tetragonal CuNi2Ti in P4/mmm / r2SCAN / average volume per atom: 12 Å^3/atom